Simulation summary

Calculations on a neutral Pt vacancy defect in lanthanum platinum bismuthide in P6₃mc (periodic cell with 54 atoms) with DFT (r2SCAN) yield an average outward breathing displacement of the defect's nearest neighbours of -0.094 angstrom and a maximum host-atom displacement of 0.439 angstrom.

Calculations on a La substitutional on U in Os₂U in P6₃/mmc (25% La-doped) with DFT (PBEsol) yield a lattice parameter a of 5.377 angstrom, a c-axis length of 8.341 angstrom, an avg. dopant–NN distance of 2.912 angstrom and a ΔV/V (per-atom volumes) of 2.091 %.

With hybrid DFT (HSE06), we obtain for the neutral Rh self-interstitial in CoRhSrO₆ in P312 (periodic cell with 27 atoms) a density of states within about 0.4 eV of the Fermi energy of 0.099 states/eV per atom, a spin polarization P close to the Fermi level of -14.38 %, a cell spin magnetic moment of 3 μ_B and a maximum site-projected spin moment of 0.421 μ_B.

Calculations on PtCoO₃ in Cmmm with DFT (PBEsol) yield a net spin moment of 0.36 μB/atom.

Calculations on Pd4CuIn in C2/m with PET-MAD-S 1.6 (machine-learned potential) yield a bulk modulus K of 141 GPa.

Calculations on PtY₃ in Pnma with hybrid DFT (HSE06) yield a calculated bandgap of 0.00 eV.

With DFT (PBEsol), we obtain for NiCaPN (1 0 0) in P4/nmm (7.2 Å thick film) a work function of 3.31 eV.

With hybrid DFT (HSE06), we obtain for a neutral Si vacancy defect in PtCa₂Si in R3m (periodic cell with 28 atoms) a density of states within about 0.4 eV of the Fermi energy of 0.503 states/eV per atom.

With r2SCAN+D3(BJ)-ATM, we obtain for a neutral Bi vacancy defect in half-Heusler yttrium palladium bismuthide in F4̄3m (24 atoms per supercell, pure elements as reference) a defect formation energy of 4.00 eV.

With r2SCAN+D3(BJ), we obtain for ZrTeSe₄ in P2/m a calculated bandgap of 0.93 eV.

Calculations on VMgN₂ (101̄0) in R3̄m (5.8 Å thick film) with DFT (r2SCAN) yield a work function of 4.05 eV.

With PET-OMat-S (machine-learned potential), we obtain for a neutral Te vacancy defect (next to 3 Ge) in trigonal Ge₂Bi₂Te₅ (36 atoms per supercell, pure elements as reference) (remark: doubtful: it includes the strain energy of another functional's geometry) a defect formation energy of 1.38 eV.

Calculations on GaRhZr (101̄0) in P6̄2m (12.5 Å thick film) with hybrid DFT (HSE06) (remark: doubtful: it includes the strain energy of another functional's geometry) yield a γ_surf of 2.11 J/m2.

Calculations on FeCr₂ in Fmmm with DFT (PBEsol) yield a lowest Γ-point phonon frequency excluding acoustic modes (imaginary reported as negative) of 143.1 cm^-1.

Calculations on a Co substitutional on Mn (next to 6 Al and 6 Mn) in γ2-Al₈Mn₅ (substituted fraction x = 1/10) with DFT (r2SCAN) yield a lattice parameter a of 12.73 angstrom, a c-axis length of 7.849 angstrom, an average bond length at the dopant site (12 nearest neighbors) of 2.622 angstrom and a ΔV/V (per-atom volumes) of -0.854 %.

With DFT (r2SCAN), we obtain for a Cu substitutional on Pd (next to 6 Ag and 6 Pd) in Ag₃Pd₂Pt in P3̄m1 (25% Cu-doped) a lattice parameter a of 5.634 angstrom, a c-axis length of 6.907 angstrom, an average bond length at the dopant site (12 nearest neighbors) of 2.808 angstrom and a ΔV/V (per-atom volumes) of -1.318 %.

With hybrid DFT (HSE06), we obtain for a Sr substitutional on Ba (10-fold site) in palmierite-type barium orthovanadate (16.7% Sr-doped) a lattice parameter a of 5.777 angstrom, a c-axis length of 21.04 angstrom, an average bond length at the dopant site (10 nearest neighbors) of 2.833 angstrom and a ΔV/V (per-atom volumes) of -1.978 %.

With DFT (PBEsol), we obtain for a (100) slab of Pd₂PtCo₃ (film thickness ~11 Å, plane indexed on the ordered lattice) a density of states within about 0.2 eV of the Fermi energy of 1.150 states/eV per atom, a spin polarization P close to the Fermi level of -69.88 % and a maximum site-projected spin moment of 1.995 μ_B.

With hybrid DFT (HSE06), we obtain for a neutral Ni vacancy defect in NiHf₂Si₂ in C2/m (periodic cell with 30 atoms) (remark: doubtful: the average over energy may be far from the value at the Fermi level itself, and can even change the other way) a density of states within about 0.4 eV of the Fermi energy of 0.360 states/eV per atom.

With hybrid DFT (HSE06), we obtain for Zn₃Au₃Ca in P6₃/m (remark: doubtful: it includes the strain energy of another functional's geometry) a formation energy of -0.36 eV atom⁻¹.

Calculations on Pd3AuCu2Sn8 in Pm with HSE12s yield a calculated bandgap of 0.00 eV.

With SOGGA, we obtain for Al₅Ni₂Pt₂Rh (1 1 0) in P4/mmm (8.3 Å thick film) a density of states within about 0.2 eV of the Fermi energy of 0.422 states/eV per atom.

Calculations on the (100) surface of SrMg2InGe in I4mm (4.5 Å film) with DFT (LDA) yield a work function of 2.72 eV.

With v2-sregTM, we obtain for AlPd (1 1 0) in P2₁3 (13.7 Å thick film) a work function of 4.63 eV.